amorphous SiO2 with 4.1 OH/nm², tris(acetylacetonato)ruthenium adsorbed on a full inhibitor layer of bis(dimethylamino)dimethylsilane (bound by SiMe2(NMe2)2 + H* → SiC4H12N* + C2H7N; 2.1 per nm²), less one molecule per cell,, 1.45 nm² of surface per supercell
functional: optB88-vdW//r²SCAN+rVV10
remark: not checked against measurements; one patch of a glass that a learned potential made; the reference layer relaxed to a lower form; the slab has a lower form
E_ads of the molecule (negative = bound): -1.71 eV